Simulation summary

According to DFT (LDA), tetragonal Bi3O4I (P4/mmm) (remark: without LO-TO splitting) has a highest phonon wavenumber at q = 0 (without LO–TO splitting) of 492 cm^-1.
At the WC level, Ga3AlP2As2 (Fmm2) (+5.4% shear strain between [010] and [001]) shows a calculated energy gap of 0.9 eV.
At the PET-OMat-S+D3(BJ) (machine-learned potential) level, Ba2MgS2Cl2 (I4/mmm) shows an elastic constant C44 of 11.21 GPa, a polycrystalline Poisson's ratio ν (Hill average) of 0.297, a speed of sound (longitudinal, polycrystalline) of 4.201 km/s, a polycrystalline shear wave velocity of 2.257 km/s and a Debye temperature from elastic constants of 248.8 K.
According to DFT (r2SCAN), tetragonal TiS2 (I4/m) (remark: without LO-TO splitting) has a highest phonon wavenumber at q = 0 (without LO–TO splitting) of 418 cm^-1.
According to DFT (r2SCAN), In3N2P (P31m) has a mass density of 6.007 g cm⁻³, an average nearest-neighbor distance of 2.225 Å, a unit-cell parameter a of 6.489 Å, a lattice parameter c of 6.116 Å and an In-site bond distance averaged over the first neighbor shell of 2.249 Å.
At the vdW-DF-cx level, rhombohedral BeZn3S2Se2 (R3m) shows a calculated smallest direct gap of 1.737 eV.
At the r2SCAN+SOC level, monoclinic Cs3RbBr8 (Cm) (remark: doubtful) shows an electron effective mass of 1.17 m_e.
According to MS-B86bl, cubic WO2 (Fm-3m) (+1% biaxial strain in the (001) plane, other dimensions held) has a density of states N(E) averaged over approximately EF ± 0.2 eV of 1.558 states/eV per atom, an average electron speed at the Fermi level of 1.904 10⁵ m/s, a strain energy per atom of 3.552 meV per atom and a half-trace of the in-plane stress tensor (compression negative) of 6.107 GPa.
At the DFT (PBEsol) level, orthorhombic Ba2CaS3 (Immm) (remark: without LO-TO splitting) shows a highest phonon wavenumber at q = 0 (without LO–TO splitting) of 228 cm^-1.
According to DFT (PBEsol), Sn2PbSiO8 (Cmmm) has a calculated energy gap of 0.2 eV.
According to DFT (r2SCAN), tetragonal Sr2IrCuC (P4/mmm) has an atomic volume of 23 A^3/atom.
According to PET-OMAD-S (machine-learned potential), Mg5CdS2Se2Te2 (P1) (on the lattice of Mg5ZnS2Se2Te2) (remark: without LO-TO splitting) has a highest phonon wavenumber at q = 0 (without LO–TO splitting) of 353 cm^-1.
According to optB86b-vdW, YNiZnSi2 (I-4m2) has a formation enthalpy of -0.7 eV atom⁻¹.
At the rev-vdW-DF2 level, Ag3Pd (Pm-3m) shows an atomic volume of 17 A^3/atom.
At the SCAN level, AlN (P42/mnm) (+3% uniaxial strain along [110]) shows a strain energy per atom of 9.480 meV per atom and an axial stress under uniaxial loading (tensile positive) of 9.570 GPa.
At the DD-PBE0 level, monoclinic CuGa2S3Br (Cm) shows a calculated energy gap of 2.3 eV.